We ran HSE06 on neutral S_Se (site 2 of 3) in ordered ZnS0.25Se0.75 (Cm) (32-atom host supercell) and found that its mean outward displacement of first-shell atoms from the defect site is -0.087 Å and its maximum host-atom displacement is 0.090 Å.

When the (001) face of Nb-Mn-Ru compound Nb6Mn5Ru (Immm) (19.4 Å thick film) is calculated with PBEsol, the D(E) averaged from about 0.2 eV below to about 0.2 eV above EF is 0.579 states/eV per atom.

We ran PET-OMat-S (machine-learned potential) on BaSrCdAs2 (barium strontium cadmium arsenide) (Cmc2_1) and found that its V/N is 31.3 A^3/atom.

We ran r2SCAN+D3(BJ)+SOC on the W-Mo compound WMo6 (I4/mmm) and found that its D(E) averaged from about 0.4 eV below to about 0.4 eV above EF is 0.577 states/eV per atom.

When the (110) face of In2SnSe (indium tin selenide) (I-42d) (9.0 Å thick film) is calculated with r2SCAN, the E_surf is 0.39 J/m2.

We ran r2SCAN on the (110) face of Ag-Cu compound Ag7Cu3 (P4/mmm) (4.0 Å thick film) and found that its work function Φ is 4.44 eV.

When La2YLuO6 (lanthanum yttrium lutetium oxide) (R3) is calculated with MACE-MPA-0 (machine-learned potential), the V/N is 15.9 A^3/atom.

When the (001) face of Ti2VSi6 (titanium vanadium silicide) (C222) (19.4 Å thick film) is calculated with LDA (remark: doubtful: it includes the strain energy of another functional's geometry), the E_surf is 2.20 J/m2.

We ran HSE06 on In_Al in CuAlTe2 (copper aluminum telluride) (I-42d) (substituted fraction x = 1/8) and found that its theoretical largest gap near EF is 1.901 eV and its theoretical gap between the highest occupied and lowest unoccupied levels is 1.901 eV. In experiments on undoped CuAlTe2 (I-42d), the band gap is 2.06 eV.

When Sb_Sn (8-fold site) in Hf-Sn compound Hf5Sn4 (P6_3/mcm) (substituted fraction x = 1/16) is calculated with PET-MAD-S 1.6 (machine-learned potential), the ΔE_sub is -0.27 eV.

We ran r2SCAN+rVV10 on neutral Ca_i in Ca5CoO6 (calcium cobalt oxide) (C2/m) (36-atom simulation cell, with respect to the elemental phases) (remark: doubtful: it includes the strain energy of another functional's geometry) and found that its E_f is 0.94 eV.

When HfTa2Ge2 (hafnium tantalum germanide) (P4/mbm) is calculated with PET-MAD-S 1.6 (machine-learned potential), the elastic tensor component C44 is 86.28 GPa, the ω_max(Γ) of the simulation cell is 265.4 1/cm, the Hill-averaged Poisson ratio is 0.281, the longitudinal sound speed in the polycrystalline material is 4.441 km/s, the speed of sound (shear waves, polycrystal) is 2.453 km/s and the θD from elastic constants is 316.0 K.

We ran LDA on Fe4PdPtB4 (iron palladium platinum boride) (P4/m) and found that its D(E) averaged from about 0.4 eV below to about 0.4 eV above EF is 0.804 states/eV per atom, its spin polarization near the Fermi level is -29.48 % and its maximum local spin moment is 1.870 Bohr magnetons.

We ran BEEF-vdW on neutral H_i in Mg-La-Sn compound MgLa2Sn8 (P4/mmm) (33-atom simulation cell, with respect to the elemental phases) (remark: doubtful: it includes the strain energy of another functional's geometry) and found that its E_f is 0.82 eV.

When neutral V_I (site 1 of 6) in ordered In0.5Al0.5I2 (P2_1/m) (24-atom simulation cell, with respect to the elemental phases) is calculated with MACE-MPA-0 (machine-learned potential) (remark: doubtful: it includes the strain energy of another functional's geometry), the E_f is 2.22 eV.

We ran PBEsol on Au (0001) (R-3m) (7.1 Å thick film) and found that its D(E) averaged from about 0.2 eV below to about 0.2 eV above EF is 0.322 states/eV per atom.

We ran MACE-MPA-0 (machine-learned potential) on the Ir-Co-Ni compound IrCo3Ni (R3m) and found that its elastic tensor component C44 is 91.47 GPa, its Hill-averaged Poisson ratio is 0.288, its longitudinal sound speed in the polycrystalline material is 5.620 km/s, its speed of sound (shear waves, polycrystal) is 3.068 km/s and its θD from elastic constants is 445.5 K.

We ran LDA on a neutral Sn-on-As antisite in CdZnSn2As4 (I-4) (40-atom cell) (remark: doubtful) and found that its net μ_spin per cell is 0.242 Bohr magnetons and its maximum local spin moment is 0.058 Bohr magnetons.

We ran r2SCAN+SOC on neutral B_i in MgZr3N (magnesium zirconium nitride) (Pmmm) (30-atom simulation cell, with respect to the elemental phases) (remark: doubtful: it includes the strain energy of another functional's geometry) and found that its E_f is -0.65 eV.

When the (010) face of Rb4NiO4 (rubidium nickel oxide) (C2/m) (6.3 Å thick film) is calculated with MACE-MPA-0 (machine-learned potential), the E_surf is 0.35 J/m2.

When the Y-Cu-Ag-Au compound Y6Cu4AgAu (I4/mmm) is calculated with HSE06, the E_form is -0.38 eV atom⁻¹.

When the (11-20) face of BaMgBiH (barium magnesium bismuth hydride) (P3m1) (4.8 Å thick film) is calculated with HISS, the valence band maximum below the vacuum level is 4.07 eV.

We ran LDA on neutral V_Cd in Pb2CdTe3 (lead cadmium telluride) (P-3m1) (24-atom simulation cell, with respect to the elemental phases) and found that its E_f is 1.54 eV.

We ran HSE12s on the (010) face of HfNiGe (hafnium nickel germanide) (Pnma) (9.6 Å thick film) and found that its D(E) averaged from about 0.2 eV below to about 0.2 eV above EF is 0.355 states/eV per atom.

When Cd_Au in Mg-Au-Ag compound Mg2AuAg (Fm-3m) (substituted fraction x = 1/16) is calculated with SCAN+rVV10 (remark: doubtful: it includes the strain energy of another functional's geometry), the ΔE_sub is 1.39 eV.

We ran r2SCAN on Ta_Lu in scheelite-type LuVO4 (substituted fraction x = 1/4) and found that its ΔE_sub is 3.19 eV.

We ran r2SCAN on Ba3Pd2Ga2 (Immm) and found that its theoretical band-gap energy is 0.00 eV.

We ran LDA on HfWTi2O8 (C222) and found that its D(E) averaged from about 0.4 eV below to about 0.4 eV above EF is 0.619 states/eV per atom, its spin polarization near the Fermi level is 31.37 % and its maximum local spin moment is 0.451 Bohr magnetons.

We ran r2SCAN+rVV10+SOC on HfTaSe2Te2 (P2/m) and found that its D(E) averaged from about 0.2 eV below to about 0.2 eV above EF is 0.433 states/eV per atom.

We ran PBEsol on neutral H_i in Ba3Sc2NbO9 (barium scandium niobium oxide) (P-3m1) (30-atom simulation cell, with respect to the elemental phases) and found that its E_f is -1.65 eV.

When the (110) face of Mg-Hf-Ag compound Mg5HfAg4 (P4/mmm) (6.7 Å thick film) is calculated with PBEsol, the E_surf is 1.06 J/m2.

We ran rMS-RPBEl on a sheet of Sc2S3 (scandium sulfide) (P-3m1) (2 layers thick) and found that its conduction band minimum below the vacuum level is 4.80 eV.